An O vacancy (charge +1; the missing O was bonded to 2 In, 1 Ga and 1 Zn; nearest metals Zn at 2.2 Å, In at 2.2 Å, In at 2.4 Å, Ga at 2.8 Å and Zn at 3.2 Å) in glassy InGaZnO₄ was studied in r²SCAN (remark: not checked against measurements; a learned potential made the glass; it may ionize in a larger cell; this form is never the stable one in HSE06), where its standard deviation of the whole ESR pattern from In, Ga and H hyperfine splittings equals 334.8 mT, its standard deviation of the whole ESR pattern from In, Ga and H hyperfine splittings (without the nucleus that adds most) equals 44.5 mT and its participation ratio of the spin (as a share of a cell of about 170 atoms) equals 0.058.